Q: What does PBE0-D3(BJ) give for gaseous NbI2?
A: The energy of the broken-symmetry doublet relative to the quartet is 56.5 kJ mol⁻¹.

Q: What does r2SCAN+rVV10 give for W_4 on hydroxylated α-Al2O3(0001) (15.3 bridging OH nm⁻²) (lowest form found, unreacted with the surface) (remark: this method missed its lab check; may include a change of the surface itself; rests on an intact structure that is metastable against reacting with the surface)?
A: The −E_form per atom of the adsorbed cluster, relative to isolated adatoms (positive = stable) is 3.20 eV, the E_detach (one atom to an isolated adatom) is 4.84 eV, the formation energy per atom relative to the bulk metal is 4.24 eV, the per-atom atomization energy of the supported cluster, to free atoms and the bare surface is 4.11 eV and the fragmentation energy into adsorbed clusters of 2 and 2 atoms is 5.39 eV.

Task: estimate the rev-vdW-DF2//r2SCAN+rVV10 result for the reaction Zr(NH3)* + 4 F* → Zr vacancy + ZrF4(NH3)(g) at a top Zr atom (originally bonded to already come out onto the surface, 6.4 Å from its site, and has 6 F) on m-ZrO2(-111) fluorinated to 18.0 F per nm² (in a rebuilt form of the surface, 1.33 nm² cell) (remark: not checked against measurements; includes a rearrangement of the surface; the surface has many rebuilt forms, and lower ones may exist; the surface is metastable, as it has a lower form).
Answer: energy required for desorption of the etch product 2.13 eV

Q: What does harmonic transition-state theory on RPBE//rev-vdW-DF2 give for the reaction Ir(acac)(CO)2* → Ir(CH3C(O)CHC(CH2)O)(CO)2* + H* on Si-terminated IrSi(011) (axes b < a < c) (acac: acetylacetonate) (remark: a bond is so stretched that an adsorbate may be little more than its pieces)?
A: The log10 of the backward rate constant in site⁻¹ s⁻¹ at 300 °C and unit coverages is 3.0.

Task: estimate the RPBE//r2SCAN+rVV10 result for the reaction Zr(C2H5)3* + F* + Zn(C2H5)2(g) → Zr(C2H5)4* + ZnF(C2H5)(g) at a top Zr atom (originally bonded to 6 F) on β-ZrF4(100) (1.54 nm² cell) (remark: not checked against measurements).
Answer: ΔE_rxn for the ligand-uptake step 2.41 eV

Q: What does HSE06 on r2SCAN geometries give for an O atom (neighbours Ga at 1.85 Å (which has 3 O), Ga at 1.93 Å (5 O), Ga at 2.04 Å (6 O); 3.45 Å from the defect) at interstitial H (charge 0; as a hydroxyl; nearest metals Ga at 2.1 Å, Ga at 2.4 Å, In at 2.7 Å, Ga at 2.7 Å and Ga at 3.3 Å) in amorphous indium gallium oxide with an atomic In:Ga ratio of 1:5 (remark: not checked against measurements; a learned potential made the glass; this form is never the stable one in HSE06)?
A: The one-third of the trace of the ¹⁷O hyperfine tensor is -51.8 MHz, the ¹⁷O hyperfine tensor eigenvalue closest to zero is -39.7 MHz, the principal ¹⁷O HFCC (middle in magnitude) is -39.9 MHz and the largest-magnitude ¹⁷O A-tensor principal component is -75.7 MHz.

Q: What does r2SCAN+rVV10//rev-vdW-DF2 give for the reaction Al(C2H5)2(hfac)* → Al(C2H5)2* + hfac* on Al-terminated θ-CuAl2(001) (hfac: hexafluoroacetylacetonate) (remark: the same calculation in rev-vdW-DF2 missed its lab check; the barrier may be too low, as DFT didn't follow the whole path; DFT didn't follow the whole path)?
A: The intrinsic activation energy of the surface step, from the adsorbed reactant is 1.24 eV and the saddle-point energy with respect to the gaseous reactant is -1.42 eV.

Task: estimate the scalar-relativistic PBE0 result for the isolated neutral H–W diatomic system (lowest electronic state found, head-on collision, by centre-of-mass energy) (remark: not checked against measurements).
Answer: internuclear separation at closest approach for E = 300 eV 0.3687 angstrom, internuclear separation at closest approach for E = 1000 eV 0.2223 angstrom and internuclear separation at closest approach for E = 3000 eV 0.1287 angstrom

Q: What does r2SCAN with HSE06 band edges give for Ca on Pb's site in PbZrO3 [Pbam] (on the 4h site with 8 O neighbours at a mean 2.73 Å) (remark: may be too deep)?
A: The no-phonon line energy for hole trapping by the defect in charge state -2 is 3.30 eV, the Franck–Condon shift for hole capture at charge -2 is 0.84 eV, the average phonon energy for hole capture in charge state -2 is 42 meV, the classical activation barrier to radiationless hole capture at a centre of charge -2 is 1.81 eV and the emission linewidth at 300 K for hole capture by the -2 charge state is 0.54 eV.

Task: estimate the r2SCAN ΔSCF result for interstitial H next to interstitial O in monoclinic HfO2 [P21/c] (charge -1, atom: Hf with 8 O at 2.05 to 2.30 Å, 2.2 Å from the defect) (remark: such values missed their lab check, which had only other elements; the frozen core may make Hf's shifts 10 to 20% too large).
Answer: EB(Hf 4f) − EB(Hf 4f, perfect crystal) -0.32 eV, initial-state term of ΔEB(Hf 4f) (defective minus perfect crystal) -0.28 eV and final-state relaxation contribution to the Hf 4f BE shift from the perfect-lattice value -0.04 eV

Task: estimate the r2SCAN+rVV10//rev-vdW-DF2 result for CH3CH2C on Ni/Si-terminated NiSi(111) (remark: the same calculation in rev-vdW-DF2 missed its lab check).
Answer: energy of formation from CH4(g) and H2(g) 2.26 eV

Q: What does HSE06 give for intermetallic Pd2Al [Pnma] (r2SCAN structure, axes b < a < c)?
A: The ballistic conductance per unit area across the (111) plane is 0.590 ×10¹⁵ S/m².

Task: estimate the PBEsol result for the band of the bend of OH bonded to Si (the highest in wavenumber of 3 such; one mode per cell) at the reacting site before the step O-H* + SiH3(NiPr2) → O-SiH3* + HNiPr2 on amorphous SiO2 with 4.1 OH/nm² (1.5 nm² cell) (remark: not checked against measurements; one small patch, and a learned potential made the glass).
Answer: infrared intensity I⊥ (per cell, field perpendicular to the surface plane) 29 km/mol

Task: estimate the r2SCAN result for a Zn atom (bonded to 4 O at 1.91 to 2.12 Å) in amorphous In-Zn oxide (In:Zn = 1:5) (defect-free, quenched sample 2) (remark: such values missed their lab check; a learned potential made the glass).
Answer: C_Q(⁶⁷Zn) 26.1 MHz and electric-field-gradient (EFG) asymmetry η 0.78

Task: estimate the RPBE//rev-vdW-DF2 result for H2(ads) → 2 H(ads) on Ru(10-15) covered with 5.9 C2H5 nm⁻² (1.35 nm² cell) (remark: not checked against measurements; the layer rearranges into a lower form than its reference; it may split as it lands; the search may have missed a lower arrangement of the layer).
Answer: reaction energy relative to isolated adsorbed species, without coadsorbate interactions -0.88 eV

Task: estimate the HSE06 result for P42/nmc Hf0.5Zr0.5O2 containing 4.69% uncompensated V_O per O site (stress-free, one quasi-random Hf16Zr16O61 cell) (remark: not checked against measurements).
Answer: calculated electronic band gap (counting any defect levels) 1.81 eV

Task: estimate the B2GP-PLYP-D3(BJ)//ωB97X-D3(BJ) result for gas-phase negative ion formation via e⁻ + SeCl3 → SeCl2⁻ + Cl (remark: not checked against measurements).
Answer: thermochemical threshold Eth(0 K) -1.40 eV

Q: What does transition-state theory on rev-vdW-DF2 on r2SCAN+rVV10 geometries give for one NO molecule on unsupported monolayer h-BN containing a four-vacancy cluster (one N site and its three first neighbors) with substitutional O at its 6 edge sites (remark: not checked against measurements; a lower site may be missing; rough, by a factor of ten or more; no tunnelling)?
A: The log10 of the number of permeation-barrier crossings per pore per second from feed gas at 1 bar and 25 °C is -6.4 and the log10 of the number of permeation-barrier crossings per pore per second from feed gas at 1 bar and 400 °C is -0.2.

Task: estimate the r2SCAN+rVV10 result for wurtzite-structure GaN with 8.33% of its cation sites occupied by Y ((0001) film at -1% biaxial strain, one quasi-random Ga44Y4N48 cell, single domain) (remark: not checked against measurements).
Answer: stress-form piezoelectric constant (e33) 0.96 C/m2, stress-form piezoelectric constant (e31) -0.60 C/m2, stress-form piezoelectric constant (e15) -0.39 C/m2 and e31,f -0.91 C/m2

Q: What does HSE06+rVV10 on r2SCAN+rVV10 geometries give for one Ir atom on free-standing monolayer 1H-MoTe2 with O in place of one Te of the upper face (remark: not checked against measurements; may not be converged)?
A: The barrier to cross the sheet from its most stable binding site is 1.91 eV.

Task: estimate the r2SCAN-D4//ωB97X-D3(BJ) result for the gas-phase dissociative ionization e⁻ + TaF4(NHMe) → TaF4 + NHMe⁺ (rearranged) + 2 e⁻ (remark: not checked against measurements).
Answer: thermochemical threshold Eth(0 K) 10.08 eV

Task: estimate the B2GP-PLYP-D3(BJ)//ωB97X-D3(BJ) result for the gas-phase dissociative ionization e⁻ + ZrCl(OMe)3 → Zr(OMe)3 + Cl⁺ + 2 e⁻ (remark: not checked against measurements).
Answer: thermochemical threshold Eth(0 K) 18.11 eV

Q: What does CCSD(T)//PBE0-D3(BJ) give for the gas-phase reaction Hf(GeH3)Cl3 → HfCl3 + GeH3 (remark: not checked against measurements)?
A: The reaction enthalpy for bond cleavage at 298 K is 256.5 kJ mol⁻¹.

Task: estimate the RPBE + harmonic transition-state theory on rescaled r2SCAN geometries and vibrations result for diffusion of interstitial Br in Rh [Fm-3m] (under 1 bar each of HBr and H2, as if the solution stayed dilute and no compound formed) (remark: not checked against measurements; the small cell strains the interstitial, raising its energy; the small cell strains the saddle, raising its energy).
Answer: log10 permeability in atoms/(m·s) at 100 °C -98.3, log10 permeability in atoms/(m·s) at 400 °C -46.8 and log10 permeability in atoms/(m·s) at 800 °C -22.8

Task: estimate the detailed balance with unit sticking on optB88-vdW//rev-vdW-DF2 result for CoF2/CoSi2(111) (Si-terminated) (remark: the same calculation in rev-vdW-DF2 missed its lab check on binding energies; some starts fell apart, so it may be short-lived).
Answer: log10 k_des (s⁻¹) at 200 °C -14.3, log10 k_des (s⁻¹) at 300 °C -8.9 and log10 k_des (s⁻¹) at 400 °C -5.1

Task: estimate the PBEsol result for wurtzite-structure Al0.67Sc0.33N with 16.7% of its cation sites occupied by Gd (stress-free, one quasi-random Al24Sc16Gd8N48 cell).
Answer: c-axis longitudinal speed of sound under open-circuit conditions 6.91 km s⁻¹

Q: What does RPBE on rescaled rev-vdW-DF2 geometries give for Br in place of one Nb atom 2.2 Å below the Nb(110) surface (remark: the same calculation in rev-vdW-DF2 missed its lab check on pure metals)?
A: The substitution energy of Br for Nb (Br referenced to gas-phase HBr minus ½ H2, Nb to solid Nb) is 2.73 eV and the segregation energy ΔE_seg referenced to a like site 4.6 Å beneath the surface (negative values favour this site) is 0.53 eV.

Q: What does LAK on r2SCAN geometries give for the nearest metal to an H on metal at an O vacancy holding two H (charge 0) in amorphous In2O3 (remark: such values missed their lab check, which had only other elements; a learned potential made the glass; some sites aren't minima in HSE06; some sites include a lasting rearrangement of the glass)?
A: The ¹¹⁵In C_Q magnitude (mean of 8 In sites) is 266 MHz, the smallest absolute ¹¹⁵In quadrupole coupling constant C_Q among 8 sites where the atom is In is 137 MHz, the largest ¹¹⁵In NMR quadrupolar coupling magnitude C_Q among 8 sites where the atom in question is indium is 458 MHz and the ¹¹⁵In NQCC (C_Q) magnitude scatter (1σ, N = 8 In sites) is 95 MHz.

Task: estimate the r2SCAN result for a substrate-free layer, 1.16 nm thick, parallel to the (100) plane of Ir [Fm-3m] (6 atomic layers, with 6.7 H atoms/nm² adsorbed in an ordered layer on the top face, 300 K, current along [011], by projection on atomic spheres).
Answer: fraction of the ballistic conductance carried by the adsorbed H atoms 0.1 %, layer-resolved ballistic conductance fraction (layer 1 from the top) 17.4 %, layer-resolved ballistic conductance fraction (layer 2 from the top) 14.4 %, layer-resolved ballistic conductance fraction (layer 3 from the top) 15.9 %, layer-resolved ballistic conductance fraction (layer 4 from the top) 16.1 % and layer-resolved ballistic conductance fraction (layer 5 from the top) 16.4 %

Task: estimate the PBEsol ΔSCF on r2SCAN+rVV10 geometries result for a surface N atom (bonded to 2 Si, and to Al of the adsorbate; level with the adsorbate-free surface's top heavy atom; one of 2 alike) beside reacted AlMe2Cl (split into CH3Al (on N), CH3 (on Si) and Cl (on Si)) on bare (10-10) face of beta-Si3N4 (coverage 0.76 per nm²) (remark: its lab check passed, but had no case like this; other products may be lower).
Answer: BE(N 1s) relative to E_vac of the surface prior to adsorption (single-line experimental calibration) 402.73 eV and EB(N 1s) − EB(substrate N 1s) -0.93 eV

Q: What does ωB97M(2)//PBE0-D3(BJ) give for the gas-phase reaction TeHF → Te + HF (remark: not checked against measurements; the products need a change of spin)?
A: The single-step enthalpy barrier at 298 K is 189.4 kJ mol⁻¹.

Task: estimate the ωB97M-V//ωB97X-D3(BJ) result for gaseous SiCl2(OEt) (name: dichloro(ethoxo)silicon) (remark: not checked against measurements).
Answer: first vertical ionization energy 8.38 eV, adiabatic ionization energy 7.03 eV, vertical EA 1.41 eV, electron affinity (adiabatic) 2.68 eV and anion vertical detachment energy 3.58 eV